Crystal & Case & Functional & Remark & Lower bound on the uptake rate on W(110) relative to that on Si₃N₄ at 150 °C, as log10 & Lower bound on the uptake rate on W(110) relative to that on Si₃N₄ at 250 °C, as log10 & Lower bound on the uptake rate on W(110) relative to that on Si₃N₄ at 350 °C, as log10 & Upper limit of log10(R_W(110)/R_Si₃N₄) for uptake at 150 °C & Upper limit of log10(R_W(110)/R_Si₃N₄) for uptake at 250 °C & Upper limit of log10(R_W(110)/R_Si₃N₄) for uptake at 350 °C \\
\hline
bare W(110) vs. amorphous Si₃N₄ (4.3 nm⁻² NH₂, 4.3 nm⁻² NH) & initial uptake of HfI4 after the inhibitor bis(dimethylamino)dimethylsilane (100 Pa; a full layer wherever it stays), precursor at 10 Pa & transition-state theory on optB88-vdW//r²SCAN+rVV10 (no better than guessing on published processes) & r2SCAN+rVV10 missed its lab check on sticking probabilities; first steps on ideal surfaces, not a film's selectivity; one patch of a glass that a learned potential made; the limits are for a further step that takes 1 s or no time; the slab has a lower form; this approach missed its lab check on selectivity; uptake on Si3N4 may be too high; uptake on W(110) is rough & -15.8 & -13.7 & -12.2 & -7.8 & -7.3 & -6.9 \\